- Lu2SbTe [R3m, #160]: r2SCAN volume 28.1 Å³/atom
- ordered GaP0.2As0.8 [Imm2, #44]: PET-MAD-S 1.6 (machine-learned potential) shear modulus (Hill average) 41.93 GPa, Young's modulus (Hill average) 103.6 GPa, Poisson's ratio (Hill average) 0.235, Vickers hardness (empirical estimate) 6.331 GPa, longitudinal speed of sound in a polycrystal 4.890 km/s, transverse speed of sound in a polycrystal 2.878 km/s
- NbW2Mo2C5 [P3m1, #156]: MACE-MPA-0 (machine-learned potential) volume 10.5 Å³/atom
- H6O2ICl [R3m, #160], -3% (0001) biaxial strain, out-of-plane dimension fixed: r²SCAN+D3(BJ) calculated band gap 5.18 eV